[DFT-PBEsol] Ir (Fm-3m), interstitial C next to a vacancy of Ir (remark: not checked against measurements): ΔEf relative to the most stable C site = 0.70 eV
[DFT-r2SCAN] Al8Mo3 (C2/m), interstitial C next to a vacancy of Mo, vacancy on the 4i Mo site, in a hole beside the vacant site, cell with β = 101° (remark: not checked against measurements): E_f − E_f,min for C sites, Al-rich limit bounded by zero native defect formation energy = 0.27 eV, E_f − E_f,min for C sites, Mo-rich limit bounded by zero native defect formation energy = 3.04 eV, formation energy above that of the most favorable C site, for chemical potentials at the middle of their allowed range = 1.66 eV